First-principles data

compound & symmetry & case & method & result \\
\hline
Zr3NbN4 & R-3m & Mo substituting for Nb, 1 in 4 & r²SCAN+SOC & substitution energy E_sub 1.73 eV \\
Mn₂CrGeN & I4/mcm, tetragonal & (100) surface plane, thickness t = 10.3 Å & DFT (r2SCAN) & density of states N(E) averaged over approximately E_F ± 0.2 eV 0.553 states/eV per atom; degree of spin polarisation around E_F 4.99 %; highest spin moment of any atom 3.491 Bohr magnetons \\
Hg5ZnS3Se3 & P3m1 & I substituting for Se (site 1 of 3), 1 in 9 & vdW-DF-cx & calculated energy separation between the highest filled and lowest empty states 0.000 eV \\
ordered W₀.₅Mo₂.₅Ir₂Pt & Pmm2, orthorhombic & - & HISS & density of states N(E) averaged over approximately E_F ± 0.4 eV 0.472 states/eV per atom \\
Sc₄CSn₂ & I4/mmm, tetragonal & (001) surface plane, thickness t = 7.4 Å & r²SCAN+D3(BJ)-ATM & VBM depth below vacuum 3.89 eV \\
SrCaSe3S & Aem2 & - & SevenNet-l3i5 (machine-learned potential) & compression modulus 41 GPa \\
Sc₂Zr₂BiAs & I4mm, tetragonal & Pb incorporated on the Bi sublattice, 1 out of 5 & DFT (r2SCAN) & unit-cell edge length a 4.097 Å; lattice parameter c 15.77 Å; average bond length at the dopant site (9 nearest neighbors) 3.019 Å; ΔV/V (per-atom volumes) -0.011 % \\
α-iron & - & (110) surface plane, thickness t = 7.9 Å & DFT (LDA) & total magnetic moment per atom 2.12 μB per atom \\